P-3m1 Er2O2Se(0001) on Fd-3m Si(111), fit 4 by r2SCAN+rVV10 => shortest nearest-neighbor distance across the interface 1.73 angstrom
Im-3m Mo (100) on a P4_2/nmc ZrO2 (001) substrate, lattice match 2 by r2SCAN+rVV10 => shortest nearest-neighbor distance across the interface 2.03 angstrom, dipole-induced potential shift at the interface -0.560 eV